DFT results

tetragonal TiIn (#123) by GAM -> volume 20 Å³/atom
rhombohedral ordered Mg₀.₇₅Zn₀.₂₅O (#166), -1.5% uniaxial strain along [0001] by DD-r²SCANH -> calculated lowest direct band-gap energy E_dir 6.914 eV
rhombohedral KBiSSe (#160) by DFT-PBEsol -> n_avg (long-wavelength limit, mean over directions) 2.925
cubic MgZrIrIn (#216), +3% biaxial strain in the (001) plane, other dimensions held by DFT-r2SCAN -> calculated lowest direct band-gap energy E_dir 1.364 eV
AlY2LuO6 (P3m1) by HSE06+BSE -> real part of the complex refractive index at 589 nm with excitonic effects 2.169
tetragonal NaAlTe₂ (#122) by DFT-r2SCAN (remark: without LO-TO splitting) -> highest Γ-point phonon frequency 330 1/cm
LaLuScCd3 (I4/mmm), on the lattice of LaLuScAg3 by MACE-MPA-0 (machine-learned potential) (remark: without LO-TO splitting) -> highest Γ-point phonon frequency 184 1/cm
hexagonal BaAgCu (#187) by DFT-r2SCAN -> volume 27 Å³/atom